DFT results

HSE06 run on O vacancy near the polar 4H-SiC/SiO2 interfaces (model 3), 5.2 Å into the amorphous SiO2 from interface 2, the C face, (000-1), of 4H-SiC against SiO2, at a site bonded to 2 Si (remark: one site in one model; not converged with the cell's size; this method missed its lab check) finished: defect level (+2/0) above E_V of 4H-SiC = 0.65 eV, ε(+2/0) relative to the conduction band minimum of 4H-SiC, measured downward = 2.49 eV, thermodynamic charge-state transition energy (+2/0) measured from the valence band top of amorphous SiO2 = 3.14 eV, depth of the (+2/0) defect level below the conduction band edge of amorphous SiO2 = 4.33 eV